Computed values

Ba2NdNbO6 [C2/m]
functional: PBE
largest single-site spin moment (m_max): 2.798 μ_B

hexagonal Na6SbBi [P-6m2, No. 187]
functional: SevenNet-0 (machine-learned potential)
arithmetic mean of the Voigt and Reuss shear moduli: 6.10 GPa
Hill Young's modulus EH: 16.34 GPa
C11: 25.73 GPa
C12: 16.04 GPa
C13: 9.32 GPa
C33: 31.52 GPa

monoclinic NaTlSb2Te4 [C2/m, No. 12]
functional: PET-OMAD-S (machine-learned potential)
compression modulus: 32 GPa

tetragonal lead aluminum bismuth oxide (Pb2AlBiO6) [P4/mmm, No. 123]
functional: LDA
remark: doubtful
mass per unit volume: 9.764 g/cm3